Calculated properties

Formula; Space group; System; Theory; Remark; Result
amorphous Ga-Zn oxide (Ga:Zn = 1:2); -; "Zn atom (bonded to 4 O; 3.78 Å from the defect) at an O vacancy (charge 0; the missing O was bonded to 4 Zn; nearest metals Zn at 1.7 Å, Zn at 1.8 Å, Zn at 2.0 Å, Zn at 3.1 Å and Zn at 3.3 Å)"; HSE06 on r2SCAN geometries; "such values missed their lab check; a learned potential made the glass"; ⁶⁷Zn NMR quadrupolar coupling parameter C_Q 20.0 MHz
Si(111) slab with Cl surface coverage of 2.6 atoms per square nanometre, built from the bare (2×2) surface with adatoms and rest atoms; -; 1.53 nm² cell; RPBE//r2SCAN+rVV10; "a rebuilt layer, which a real surface needn't reach; r2SCAN+rVV10 missed its lab check on level shifts"; vacuum level shift relative to the unmodified surface, referenced to the electrostatic potential deep in the slab 0.34 eV
clean GaN(10-10) slab; -; reacted Cl2 (split into Cl (on N) and Cl (on Ga)), coverage 1.01 per nm²; r2SCAN on r2SCAN+rVV10 geometries; other products may be lower; ΔE_vac (adsorbate-covered minus adsorbate-free surface) 0.54 eV
anatase TiO2; I41/amd; Ni on Ti's site, net spin 2 μB at charge +2 and 1 μB at charge +1; HISS + one-dimensional multiphonon theory with HSE06 coupling; "the same atoms are lower as another defect; from an extrapolated curve; other routes probably dominate; such values missed their lab check badly, and real capture can be far faster"; electron capture cross section by direct multiphonon emission at 300 K for the defect in charge state +2 2e-24 cm²
AlN(10-10) with 1 ML OH atop surface Al and 1 ML H atop surface N (one per site); -; band of the antisymmetric Al-N stretch of NH bonded to three Al (one mode per cell) at the reacting site after the step O-H* + HfCl4 → O-HfCl3* + HCl, 0.9 nm² cell; HSE06-D3(BJ); "not checked against measurements; this method's intensities are noisy here, and weak ones by twofold or more; the product may have lower forms"; IR band intensity per simulation cell (electric field along the surface normal) 0.1 km/mol
amorphous As2Se3; -; reaction Se-Se + HF → Se-F + H-Se of one molecule with one Se-Se bond, at one 2.35 Å bond picked for a low transition state, with the attacked Se bonded to 1 Se and 1 As, and the leaving Se to 1 Se and 1 As at an angle of 92° to the bond; r2SCAN+rVV10; a learned potential made the glass; ZPE(pre-reaction complex) − ZPE(free molecule) − ZPE(empty glass) 0.04 eV
amorphous In-Zn oxide (In:Zn = 1:1); -; "Zn atom (bonded to 4 O; 3.39 Å from the defect) at an O vacancy (charge +2; the missing O was bonded to 4 In; nearest metals In at 2.6 Å, In at 2.7 Å, In at 2.7 Å, In at 2.8 Å and Zn at 3.4 Å)"; r2SCAN; "such values missed their lab check; a learned potential made the glass; includes a lasting rearrangement of the glass"; "⁶⁷Zn NMR quadrupolar coupling parameter C_Q 18.3 MHz; EFG tensor asymmetry 0.18"
a-In–Ga–Zn–O with cation ratio In:Ga:Zn = 3:1:1; -; "O atom (bonded to 3 In; 2.74 Å from the defect) at an O vacancy holding one H (charge -1; as H on metal; the missing O was bonded to 2 In and 2 Zn; nearest metals Zn at 1.7 Å, In at 1.9 Å, Zn at 2.2 Å, In at 2.4 Å and Zn at 3.3 Å)"; r2SCAN; "not checked against measurements; a learned potential made the glass; it may ionize in a larger cell; metals trap two of the electrons, and in HSE06 such forms are almost never as stable as charge +1; without the cell's charged background, about 0.2 eV higher per unit of positive charge; with the core hole its sign may differ"; "initial-state oxygen 1s core-electron binding energy minus its mean value in the film without defects -0.19 eV; defect-induced initial-state shift in the O 1s binding energy of the same atom -0.17 eV"
amorphous gallium zinc oxide with an atomic Ga:Zn ratio of 1:1; -; "O atom (neighbours Ga at 1.83 Å (which has 4 O), Zn at 1.91 Å (4 O), Zn at 1.94 Å (3 O); 3.03 Å from the defect) at an O vacancy (charge 0; the missing O was bonded to 1 Ga and 2 Zn; nearest metals Ga at 1.5 Å, Zn at 1.6 Å, Zn at 1.8 Å, Zn at 2.9 Å and Zn at 3.8 Å)"; r2SCAN with half a core hole; "such values missed their lab check; a learned potential made the glass"; "chemical shift of the O K absorption edge onset vs. the same atom with the defect absent -0.45 eV; ΔE_centroid (O K-edge XAS, relative to the same atom without the defect) -0.16 eV"
aqueous protolytic equilibrium [Sc(C2HO4)(H2O)5]²⁺ ⇄ [Sc(C2O4)(H2O)5]⁺ + H⁺; -; ligand, in any protonation state: oxalate; PBE0-D3(BJ)/SMD//B3LYP-D4 with no outer waters and a literature proton hydration energy; "the same calculation in ωB97M-V/SMD missed its lab check; the method's mean absolute error on like measurements is 4.1 log units"; acid dissociation constant (pKa) at 25 °C -3.8
Si-O bond rupture in Si(OH)3-OH induced by OH⁻ in aqueous solution; -; 2 further explicit waters, etchant at 1 mol/L, associative path; ωB97M-V/SMD//B3LYP-D4; this method missed its lab check; "gas-phase electronic contribution to the activation free energy at 25 °C 47.3 kJ/mol; continuum solvation contribution to ΔG‡ at 25 °C 0.9 kJ/mol; zero-point correction to the Gibbs free energy barrier at 25 °C -3.9 kJ/mol; thermal enthalpy component of the free energy barrier at 25 °C -1.3 kJ/mol; -TΔS term in the Gibbs free energy barrier at 25 °C 2.8 kJ/mol"
Y-O bond breaking by H3PO4(aq) in Y2O3 modeled as an YCl2(H2O)-OY(OH)2(H2O) cluster; -; 3 further explicit waters, etchant at 1 mol/L, a path on which the metal first binds the new group; r2SCAN-D4/SMD//B3LYP-D4; "this method missed its lab check; includes the metal's uptake of water; the metal may hold too few waters; forms with a further bridge, which can be much lower, were left out"; "G_rel(TS2) at 25 °C (Y–O bond making, isolated reactants = 0) -164.5 kJ/mol; free energy of intermediate 2, with the bond unbroken and a new non-aqua ligand on the metal centre, relative to the isolated reactants at 25 °C -181.4 kJ/mol; ΔG(TS3, H transfer) vs. separated reactants at 25 °C -146.4 kJ/mol"
reaction Rh(C2H4)2(acac)* → Rh(CH3C(O)CHC(CH2)O)(C2H4)2* + H* on Rh(211) precovered with 7.9 O per nm²; -; 1.78 nm² cell, acac: acetylacetonate; harmonic transition-state theory on optB88-vdW//rev-vdW-DF2; "the same calculation in rev-vdW-DF2 missed its lab check on clean surfaces' barriers; the surface itself rearranges; may be too fast, as any rise to the separated fragments isn't counted"; "lg(k_fwd/s⁻¹) at 200 °C -4.0; lg(k_fwd/s⁻¹) at 300 °C -1.1; lg(k_fwd/s⁻¹) at 400 °C 0.9"
monoclinic Ga2O3; -; vacant Ga site next to Ca replacing Ga (Va(Ga)–Ca(Ga)), on the Ga site with 4 O neighbours at a mean 1.84 Å and the Ga site with 6 O neighbours at a mean 2.00 Å, net spin 2 μB at charge +2 and 1 μB at charge +1, in a metastable form at charge +2 and +1; HSE06; "one charge is never the lowest (negative U); the same atoms are lower as another defect; may be a broken-symmetry spin state; the host also self-traps holes; such energies were too low in their lab check"; vertical absorption energy for exciting a valence band electron to the defect at charge +2 1.56 eV
monoclinic HfO2; P21/c; La on Hf's site next to Zr on Hf's site, charge -1, atom: O with 1 Zr at 1.97 Å, 1 Hf at 2.07 Å and 1 La at 2.26 Å, 2.0 Å from the defect; PBEsol ΔSCF on r2SCAN geometries; such values missed their lab check; "oxygen 1s core-electron binding energy minus its value at the same site in the defect-free lattice -0.56 eV; ΔE_B(O 1s) relative to the perfect-crystal O site average -0.80 eV"
amorphous indium zinc oxide with an atomic In:Zn ratio of 5:1; -; "O atom (bonded to 3 In and 1 Zn; 3.46 Å from the defect) at an O vacancy holding one H (charge +1; as H on metal; the missing O was bonded to 4 In; nearest metals In at 2.0 Å, In at 2.3 Å, In at 2.5 Å, In at 2.9 Å and Zn at 3.4 Å)"; r2SCAN; "not checked against measurements; a learned potential made the glass; without the cell's charged background, about 0.2 eV higher per unit of positive charge; with the core hole its sign may differ"; "initial-state oxygen 1s core-electron binding energy minus its mean value in the film without defects 0.07 eV; defect-induced initial-state shift in the O 1s binding energy of the same atom 0.11 eV"